We ran HSE06-D3(BJ)//r2SCAN+rVV10 on the reaction O-H* + (O)2WF4* → (O)3WF3* + HF (later ligand exchange; following O-H* + WF6 → O-WF5* + HF and then O-H* + O-WF5* → (O)2WF4* + HF; the grafted W is bonded to two O of the surface) on amorphous SiO2 with 4.1 OH per nm² (1.45 nm² cell) (remark: r2SCAN+rVV10 missed its lab check on barriers; a higher saddle may lie on the way; may be largely strain; one patch of a glass that a learned potential made) and found that its activation barrier is 2.14 eV and its reverse barrier (from the adsorbed products) is 0.09 eV.

When the etch step (*Si)3Si• + SF4(g) → (*Si)3SiF + SF3(g) (the dangling bond taking F from SF4) on Si(111) with every top Si atom bearing a single F (1.15 nm² supercell) is calculated with HSE06-D3(BJ)//r2SCAN+rVV10 with a ωB97M-V cluster correction (remark: r2SCAN+rVV10 missed its lab check on barriers; semilocal DFT tends to lower or remove radicals' barriers), the activation barrier (from the adsorbed state) is 0.32 eV, the transition-state energy (relative to the separated reactants) is 0.02 eV, the reverse barrier (from the adsorbed products) is 1.78 eV and the overall barrier (largest rise from any state to a later one, desorption included) is 0.32 eV.

We ran HSE06-D3(BJ)//r2SCAN+rVV10 on the reaction AlH3(NMe3) → AlH3* + NMe3 (AlH3(NMe3) = trihydrido(trimethylamine)aluminium) on amorphous Si3N4 with 4.3 NH2 and 4.3 NH per nm² (1.16 nm² cell) (remark: r2SCAN+rVV10 missed its lab check on barriers; its edge-sharing tetrahedra may be unusually reactive; one patch of a glass that a learned potential made; the saddle may be that of another motion; the slab has a lower form) and found that its activation barrier (from the adsorbed state) is 0.37 eV and its transition-state energy (relative to the separated reactants) is -0.84 eV.

When the etch step (*Ge)2(*SiH)GeH + HF(g) → (*Ge)2(*SiH)GeF + H2(g) (HF replacing H) on Si0.5Ge0.5(100)-(2×1), with one H on each dimer atom (1.22 nm² cell) is calculated with RPBE//r2SCAN+rVV10 (remark: r2SCAN+rVV10 missed its lab check on barriers; a lower path may exist; one random arrangement of the alloy), the activation barrier (from the adsorbed state) is 1.41 eV, the transition-state energy (relative to the separated reactants) is 1.45 eV, the reverse barrier (from the adsorbed products) is 1.72 eV and the overall barrier (largest rise from any state to a later one, desorption included) is 1.45 eV.